DFT results

According to harmonic transition-state theory on r2SCAN+rVV10//rev-vdW-DF2, SiHCl3* → SiCl3* + H* on Mo(110) (remark: the same calculation in rev-vdW-DF2 missed its lab check on barriers; it probably has a faster way to split; the saddle is mainly another motion than the bond's breaking) has a decadic logarithm of the forward rate coefficient in s⁻¹ at 200 °C of 10.4, a decadic logarithm of the forward rate coefficient in s⁻¹ at 300 °C of 10.8, a decadic logarithm of the forward rate coefficient in s⁻¹ at 400 °C of 11.0, a log10(k_rev/s⁻¹) at 300 °C, per site at unit coverages of -8.9 and a log10 γ at 300 °C, γ = reaction probability per gas-surface collision of -0.1.
According to harmonic transition-state theory on optB88-vdW//rev-vdW-DF2, Al(CH3)2* dissociation into Al(CH3)* and CH3* on Ru(10-11) (remark: the same calculation in rev-vdW-DF2 missed its lab check on barriers) has a decadic logarithm of the forward rate coefficient in s⁻¹ at 200 °C of 12.4, a decadic logarithm of the forward rate coefficient in s⁻¹ at 300 °C of 12.5, a decadic logarithm of the forward rate coefficient in s⁻¹ at 400 °C of 12.5 and a log10(k_rev/s⁻¹) at 300 °C, per site at unit coverages of 5.7.
At the harmonic transition-state theory on rev-vdW-DF2 level, cyclo[C(CHCH3)CHCHCHCH]* → cyclo[C(CHCH2)CHCHCHCH]* + H* on Ir(211) (remark: this method missed its lab check on barriers) shows a decadic logarithm of the forward rate coefficient in s⁻¹ at 200 °C of 9.4, a decadic logarithm of the forward rate coefficient in s⁻¹ at 300 °C of 9.9, a decadic logarithm of the forward rate coefficient in s⁻¹ at 400 °C of 10.3, a log10(k_rev/s⁻¹) at 300 °C, per site at unit coverages of 4.3 and a log10 γ at 300 °C, γ = reaction probability per gas-surface collision of 0.0.
According to harmonic transition-state theory on RPBE//rev-vdW-DF2, the surface reaction CH3CCHC(CH2)O(ads) → CH3CCHCCH2(ads) + O(ads) on ScSi(010) with mixed Sc/Si termination (c < a < b) has a decadic logarithm of the forward rate coefficient in s⁻¹ at 200 °C of 1.2, a decadic logarithm of the forward rate coefficient in s⁻¹ at 300 °C of 3.3 and a decadic logarithm of the forward rate coefficient in s⁻¹ at 400 °C of 4.7.
According to harmonic transition-state theory on optB88-vdW//rev-vdW-DF2, CH2CHCCH* → CHCHCCH* + H* on Rh(211) (remark: the same calculation in rev-vdW-DF2 missed its lab check on barriers) has a decadic logarithm of the forward rate coefficient in s⁻¹ at 200 °C of 8.1, a decadic logarithm of the forward rate coefficient in s⁻¹ at 300 °C of 9.0, a decadic logarithm of the forward rate coefficient in s⁻¹ at 400 °C of 9.7, a log10(k_rev/s⁻¹) at 300 °C, per site at unit coverages of 7.9 and a log10 γ at 300 °C, γ = reaction probability per gas-surface collision of 0.0.
At the harmonic transition-state theory on rev-vdW-DF2 level, the reaction SiFCH3* → CH3* + SiF* on Si-terminated hexagonal MoSi2(10-11) (remark: this method missed its lab check on barriers) shows a decadic logarithm of the forward rate coefficient in s⁻¹ at 200 °C of 0.8, a decadic logarithm of the forward rate coefficient in s⁻¹ at 300 °C of 2.8, a decadic logarithm of the forward rate coefficient in s⁻¹ at 400 °C of 4.2 and a log10(k_rev/s⁻¹) at 300 °C, per site at unit coverages of 1.8.
According to harmonic transition-state theory on r2SCAN+rVV10//rev-vdW-DF2, the reaction CuH* + H* → Cu* + H2* on Cu(111) (remark: the same calculation in rev-vdW-DF2 missed its lab check on barriers) has a base-10 logarithm of the per-site forward rate constant in s⁻¹ at 200 °C and unit coverages of 4.7, a base-10 logarithm of the per-site forward rate constant in s⁻¹ at 300 °C and unit coverages of 6.3, a base-10 logarithm of the per-site forward rate constant in s⁻¹ at 400 °C and unit coverages of 7.4 and a log10(k_rev/s⁻¹) at 300 °C, per site at unit coverages of 7.0.
At the harmonic transition-state theory on RPBE//rev-vdW-DF2 level, the reaction SiBrN(CH3)2* → SiN(CH3)2* + Br* on Si-terminated C54-TiSi2(111) shows a decadic logarithm of the forward rate coefficient in s⁻¹ at 200 °C of 10.6, a decadic logarithm of the forward rate coefficient in s⁻¹ at 300 °C of 11.1, a decadic logarithm of the forward rate coefficient in s⁻¹ at 400 °C of 11.5 and a log10(k_rev/s⁻¹) at 300 °C, per site at unit coverages of 11.6.